{"formula": "H-transfer step from adsorbed CH3CH(CH3)OH to the Cu(111) surface, CH3CH(CH3)OH* → CH3C(CH3)OH* + H*", "xc": "r2SCAN+rVV10//rev-vdW-DF2", "remark": "the same calculation in rev-vdW-DF2 missed its lab check; the saddle is mainly another motion than the bond's breaking", "reaction barrier measured from the adsorbed reactant [eV]": 1.33, "ETS relative to the gas-phase reactant [eV]": 0.61}
{"formula": "isolated Cl⁰–Ga⁰ atom pair", "case": "lowest potential curve found, separated-atom asymptote set to zero", "xc": "scalar-relativistic r2SCAN", "remark": "not checked against measurements", "two-body interaction energy at 0.5 Å separation [eV]": 1028.5, "two-body interaction energy at 0.6 Å separation [eV]": 561.6, "two-body interaction energy at 0.7 Å separation [eV]": 316.0, "two-body interaction energy at 0.8 Å separation [eV]": 189.4, "two-body interaction energy at 0.9 Å separation [eV]": 119.6, "two-body interaction energy at 1 Å separation [eV]": 77.51}
{"formula": "missing O atom with Cl added, near the boundary of amorphous HfO2 on amorphous In3GaZn2O8", "case": "a-In3GaZn2O8 side of interface 1, d = 0.5 Å", "xc": "DFT-HSE06", "remark": "one site in one model; a lower structure may be missing; not checked against measurements", "binding energy Eb referenced to an isolated Cl atom, positive for a bound state, for the Fermi level at the valence band maximum of amorphous In3GaZn2O8 [eV]": 1.31, "dissociation energy for release of a free Cl atom, EF at midgap of a-In3GaZn2O8 [eV]": 2.44}
{"formula": "AlH2I adsorbed on Al-terminated Al3Ti(110)", "xc": "detailed balance with unit sticking on rev-vdW-DF2", "remark": "this method missed its lab check on binding energies", "log10 of the rate constant for desorption in s⁻¹ at 200 °C": -3.8, "log10 of the rate constant for desorption in s⁻¹ at 300 °C": -0.2, "log10 of the rate constant for desorption in s⁻¹ at 400 °C": 2.4}
{"formula": "InMe3 adsorbed on hydroxylated anatase TiO2(001), with 4.7 terminal OH per nm²", "case": "non-dissociative adsorption, θ = 0.78 nm⁻²", "xc": "r2SCAN+rVV10", "remark": "not checked against measurements; the real surface's reconstruction is left out", "adsorption energy (negative if bound) [eV]": -0.98}
{"formula": "cubic diamond (carbon)", "case": "monovacancy (V(C)), charge state -2, S = 1, approximately C_3v symmetry", "xc": "PBEsol on HSE06 geometries", "remark": "such values missed their lab check; not a gapped ground state in this method; not corrected for spin contamination", "axial ZFS DSS from the spin-spin interaction alone [MHz]": 1373, "absolute value of the rhombic ZFS parameter E (spin-spin part) [MHz]": 0.00}
{"formula": "hydroxylated m-HfO2(-111) with terminal and bridging OH coverages of 2.3 and 2.3 nm⁻²", "case": "N atom (bonded to 2 C and Si, and to Hf of the surface) of intact adsorbed SiH(NMe2)3, coverage = 0.76/nm2", "xc": "r2SCAN ΔSCF on r2SCAN+rVV10 geometries", "remark": "not checked against measurements", "ΔBE(N 1s) vs. N bonded to 2 C and Si in SiH(NMe2)3(g) [eV]": 0.32, "initial-state N 1s CLS (ref.: N bonded to 2 C and Si in gas-phase TDMAS, SiH(NMe2)3) [eV]": 1.71, "final-state (screening) part of the N 1s shift (relative to N bonded to 2 C and Si in gaseous SiH(NMe2)3) [eV]": -1.39}
{"formula": "wurtzite cadmium(II) selenide", "sg": "P63mc", "case": "germanium at the selenium position (Ge(Se))", "xc": "DD-RSH-CAM", "remark": "spin-orbit coupling matters here, and is left out", "(2+/4+) CTL above the VBM [eV]": 0.65, "(2+/4+) CTL below the CBM [eV]": 1.45, "(0/2+) CTL above the VBM [eV]": 1.17, "(0/2+) CTL below the CBM [eV]": 0.93, "acceptor ionization energy (-/0) [eV]": 1.58, "(-/0) CTL below the CBM [eV]": 0.52}
{"formula": "amorphous phase of InGaZnO4 (3 K/ps quench)", "case": "O atom (bonded to 3 In; 3.20 Å from the defect) at an O vacancy (charge 0; the missing O was bonded to 1 In and 2 Ga; nearest metals Ga at 1.5 Å, Ga at 1.7 Å, In at 2.4 Å, In at 3.2 Å and Ga at 3.6 Å)", "xc": "HSE06 on r2SCAN geometries", "remark": "such values missed their lab check; a learned potential made the glass", "¹⁷O NMR quadrupolar coupling parameter C_Q [MHz]": 4.91}
{"formula": "adsorbate-free (111) surface of CoSi2 with Si/Co/Si as its top three atomic layers", "case": "Cl atom (bonded to Si and Co of the surface) of reacted SiH3Cl (split into SiH3 (on Co and Si) and Cl (on Co and Si)), coverage = 0.91/nm2", "xc": "r2SCAN on r2SCAN+rVV10 geometries", "remark": "other products may be lower", "Bader atomic charge q(Cl) in the electronic ground state [e]": -0.67, "Bader charge of Cl with the core hole (hole charge included) [e]": -0.09, "extra electrons in the adsorbate's Bader volumes with the core hole relative to the ground state (overestimate of charge transfer)": 0.47}
{"formula": "wurtzite gallium(III) nitride", "sg": "P63mc", "case": "manganese at the gallium position (Mn(Ga)), charge 0, spin 2, about C3v symmetry, nucleus: N with 4 Ga at 1.94 to 1.95 Å, 4.92 Å from the atom with the most spin, mean of 6 alike", "xc": "DFT-HSE06", "¹⁴N Fermi contact hyperfine constant [MHz]": 0.57, "axial part b of the ¹⁴N hyperfine interaction (A∥ = a_iso + 2b) [MHz]": 0.11, "¹⁴N NQCC [MHz]": -0.14, "asymmetry of the EFG tensor": 0.49, "site spin magnetisation (Voronoi-cell integration) [electrons]": 0.005, "l = 0 projected spin population in the atom's PAW sphere [electrons]": 0.001}
{"formula": "bare, step-free MnP-type RhSi(100) surface with Si as the terminating layer", "case": "cleavage plane chosen to leave the surface layer 1.01 Å above the adjacent (Rh) layer, primitive (1×1) cell", "xc": "r2SCAN + Boltzmann transport", "remark": "this method missed its lab check on pure metals", "diffuse scattering fraction 1 - p (0 for specular scattering)": 0.229, "excess resistivity × film thickness per surface, thick-film limit, mean over current directions [μΩ cm nm]": 5.57, "Δρ·d per surface, thick-film limit, I ∥ [010] [μΩ cm nm]": 2.11, "Δρ·d per surface, thick-film limit, I ∥ [001] [μΩ cm nm]": 9.03, "complement of the specularity parameter, 1 - p, before structural relaxation (0 for specular scattering)": 0.154, "Δρ·d per surface, thick-film limit, p = 0 [μΩ cm nm]": 24.26}
{"formula": "bare (0001) face of ruthenium", "case": "AlCl3 adsorbed on a full inhibitor layer of aniline (bound by aniline → C6H6N* + ½ H2; 1.9 per nm²), A = 1.57 nm² per cell", "xc": "r2SCAN+rVV10", "minimum Cl(molecule)–Ru(surface) distance [Å]": 2.54, "minimum Al(molecule)–Ru(surface) distance [Å]": 2.46, "h(Al) of the precursor above the uppermost heavy atom of the unperturbed layer [Å]": 0.0, "net Bader charge of the adsorbed molecule [e]": -0.10}
{"formula": "Au2GaMg", "sg": "P63/mmc", "xc": "DFT-HSE06", "remark": "not checked against measurements", "Fermi surface area (both spin channels included) [Å⁻²]": 21.9, "Fermi velocity averaged over the Fermi surface [×10⁵ m/s]": 13.5, "electronic density of states at the Fermi energy, N(EF) [states/(eV atom)]": 0.194}
{"formula": "CHC(ads) → C2(ads) + H(ads) on HfSi(210) (Si termination, b < c < a setting)", "xc": "RPBE//rev-vdW-DF2", "reaction barrier measured from the adsorbed reactant [eV]": 1.17}
{"formula": "bixbyite indium sesquioxide", "sg": "Ia-3", "case": "indium vacancy (V(In)), charge +2, spin 3/2, on the In site with 6 O at a mean 2.19 Å, about C2 symmetry, nucleus: In with 5 O at 2.10 to 2.19 Å, 4.57 Å from the atom with the most spin, mean of 2 alike", "xc": "DD-PBE0 on HSE06 geometries", "remark": "a lower, rearranged state exists; the state is in doubt; the ground state is unsure", "indium-115 quadrupole coupling constant eQV_zz/h [MHz]": 290, "site spin magnetisation (Voronoi-cell integration) [electrons]": -0.001}
{"formula": "the gas-phase reaction V(NtBu)(OiPr)3 → V(NtBu)(OH)(OiPr)2 + propene", "xc": "transition-state theory on ωB97M(2)//PBE0-D3(BJ)", "remark": "not checked against measurements", "log10 of the first-order rate coefficient at the high-pressure limit, in s⁻¹, at 200 °C": -14.4, "log10 of the first-order rate coefficient at the high-pressure limit, in s⁻¹, at 300 °C": -9.4, "log10 of the first-order rate coefficient at the high-pressure limit, in s⁻¹, at 400 °C": -5.8}
{"formula": "C5Cl2La4", "sg": "C2/m", "case": "structure optimized with r2SCAN, axes chosen so that a > c > b", "xc": "PBEsol + Boltzmann transport with a constant mean free path", "remark": "not checked against measurements", "orbital magnetoresistance with the field perpendicular to the current (three-axis average, field × mean free path = 100 T nm) [%]": 5.8, "orbital magnetoresistance with the field perpendicular to the current (three-axis average, field × mean free path = 1000 T nm) [%]": 100, "longitudinal orbital magnetoresistance Δρ/ρ at Bℓ = 100 T nm, averaged over three axes [%]": 2.9, "longitudinal orbital magnetoresistance Δρ/ρ at Bℓ = 1000 T nm, averaged over three axes [%]": 38}
{"formula": "single missing O atom in a stack of amorphous Al2O3 between two TaN(001) electrodes with 4.8 further O atoms per nm²", "case": "9.5 angstrom from the electrode's outer atomic plane at interface no. 1, inside non-crystalline Al2O3, bonding partners 2 Al, 8.0×10¹³ per square centimetre", "xc": "LAK", "remark": "one site in one model; includes a wider rearrangement of the stack; not checked against measurements", "E_form (EF = electrode Fermi level, μ referenced to molecular O2) [eV]": 6.07, "energy to transfer this site's O into an inner interstitial site of the electrode (negative if energetically favourable) [eV]": 4.61, "ΔE_seg of O from this site to the nearer interface (negative = favourable) [eV]": 3.11}
{"formula": "hydrogen at the coincidence-lattice interface of ruthenium (0001) with the titanium-terminated (111) face of TiN", "case": "solute at its lowest-energy site, one per 1.01 nm², with TiN strained 0.3% and 0.3% to fit a 16:13 surface-cell match at 13.9° rotation", "xc": "DFT-r2SCAN", "remark": "an idealized interface, with no sites tried inside the TiN", "shortest H-Ru distance from the solute [Å]": 1.97, "shortest H-Ti distance from the solute [Å]": 2.14, "net atomic charge of the H solute (Bader) [e]": -0.46, "V_Vor(H solute) [Å³]": 9.3}
{"formula": "wurtzite AlN with Sc on 8.33% of the cation sites", "case": "(0001) film at +2% biaxial strain, one quasi-random Al44Sc4N48 cell", "xc": "r2SCAN+rVV10", "V per cation [Å³]": 21.84, "axial ratio c/a": 1.533, "mean internal coordinate u": 0.3911, "in-plane film stress, averaged over the two in-plane directions (tensile > 0) [GPa]": 8.1}
{"formula": "Rh-on-Rh(211) thermal ALD with bis(ethylene)(cyclopentadienyl)rhodium dosed before O3 in each cycle", "case": "doses: 10 Pa for 2 s then 100 Pa for 10 s, with 5 s purges", "xc": "a mean-field microkinetic model on RPBE//rev-vdW-DF2 (worse than guessing on published processes)", "remark": "this model missed its lab check; every site acts as a step edge in the model; the precursor already loosens a ligand as it lands; the model has no sink for the precursor's carbon, so any that stays limits growth; saturation is unsure, as dense layers rebuild the surface", "minimum ALD-window substrate temperature (50–400 °C scanned) [°C]": 200}
{"formula": "Pt8Ti", "sg": "I4/mmm", "xc": "LAK", "remark": "not checked against measurements", "Fermi surface area (both spin channels included) [Å⁻²]": 40.2, "Fermi velocity averaged over the Fermi surface [×10⁵ m/s]": 5.58, "electronic density of states at the Fermi energy, N(EF) [states/(eV atom)]": 0.943}
{"formula": "the reaction MoF6* + SiH3* → MoF5* + SiH3F* on Si-terminated tetragonal MoSi2(112)", "xc": "optB88-vdW//rev-vdW-DF2", "remark": "the same calculation in rev-vdW-DF2 missed its lab check; the saddle is only one stage's, and another may be higher; DFT didn't follow the whole path", "energy barrier measured from the isolated adsorbed reactants [eV]": 1.62}
{"formula": "Al3Sc (scandium trialuminide)", "sg": "Pm-3m", "case": "copper at the scandium position (Cu(Sc)), chemical potentials bounded by the elemental phases or spontaneous vacancy formation, competing compounds not considered", "xc": "optB86b-vdW on r2SCAN geometries", "remark": "not checked against measurements", "defect formation energy of dissolved Cu, Al-rich chemical potentials, bulk Cu reference [eV]": 0.68, "defect formation energy of dissolved Cu, Sc-rich chemical potentials, bulk Cu reference [eV]": 2.59}
{"formula": "O-transfer step from adsorbed OSiO to the Mo(321) surface, OSiO* → SiO* + O*", "xc": "harmonic transition-state theory on r2SCAN+rVV10//rev-vdW-DF2", "remark": "the same calculation in rev-vdW-DF2 missed its lab check on barriers", "log10 of the forward rate constant in s⁻¹ at 200 °C": 8.9, "log10 of the forward rate constant in s⁻¹ at 300 °C": 9.6, "log10 of the forward rate constant in s⁻¹ at 400 °C": 10.1, "log10 of the reverse rate constant in s⁻¹ at 300 °C, per site at unit coverages": 1.8}
{"formula": "intermediate of the gas-phase ligand exchange Cu(acac)2 + AlH(CH3)2 → CuH(acac) + Al(acac)(CH3)2", "case": "doublet, with both the old and the new bonds; acac: acetylacetonate", "xc": "PBE0-D3(BJ)//ωB97X-D3(BJ)", "remark": "not checked against measurements", "H − H(separated reactants) at 298 K [kJ/mol]": -126.1}
{"formula": "third transition state in the aqueous cleavage of the In-O bond of In(OH)2(H2O)-OZn(OH)(H2O)2 (a cluster model of an oxide of In, Ga, Zn or Sn, such as IGZO or ITO) by H2O2 (keeping its O-O bond)", "case": "3 further explicit waters, etchant at 1 mol/L, a path on which the metal first binds the new group; at this point: H transfer", "xc": "ωB97M-V/SMD//B3LYP-D4", "bond order (Wiberg) of the In–O linkage to the departing fragment": 0.25, "central In atomic charge (IAO) [e]": 1.56, "intrinsic atomic orbital (IAO) charge of the departing oxygen [e]": -0.86}
{"formula": "H-capped silicon (100)-(2×1) surface, one H on each atom of the dimers", "case": "reaction Si-H* + Si2H6 → Si-SiH3* + SiH4, A = 1.18 nm² per cell", "xc": "rev-vdW-DF2//r2SCAN+rVV10", "remark": "not checked against measurements", "reaction energy with the products still adsorbed, referenced to the separated reactants [eV]": -0.47, "ΔE_rxn (separated reactants → separated products) [eV]": -0.32, "gaseous product desorption energy [eV]": 0.15}
{"formula": "antiparallel bilayer ZrSe2 with AbC AcB stacking", "case": "vertical pressure Pz = 4 GPa, site labels in bottom-up order, uppercase anions", "xc": "optB86b-vdW", "remark": "not checked against measurements; sensitive to the choice of valence shells", "distance from the top atomic plane of the lower layer to the bottom atomic plane of the upper layer [Å]": 2.712}
{"formula": "HfSi2 (hafnium disilicide)", "sg": "Cmcm", "case": "random distribution of Si on the Hf sublattice, 18% of Hf sites, equivalent to 5.9 per 100 total lattice sites", "xc": "DFT-PBEsol", "remark": "many defects may have changed form on relaxing", "root-mean-square displacement of atoms from their ideal lattice positions [Å]": 0.24, "largest principal strain against the perfect crystal at equal volume (in any cell, uncertain by up to 2 points) [%]": 0.7}
{"formula": "OH-functionalized amorphous SiO2 at 4.1 OH/nm²", "case": "etch step (*O)2Si(OH)2 + HCOOH(g) → (*O)Si(OCHO)(OH)2 + *OH (HCOOH breaking the Si-O back bond; once the site has reacted with 1 H2O), Si site, reactant r(Si-O) = 1.61, 1.63, 1.63, 1.63 Å, rupture of the 1.63 Å bond, A_cell = 1.45 nm²", "xc": "r2SCAN+rVV10", "remark": "one patch of a glass that a learned potential made; one site of one small amorphous model; the surface is metastable, as it has a lower form", "d(Si–O) of the new bond in the product [Å]": 1.67, "d(O–H) of the new bond in the product [Å]": 0.98}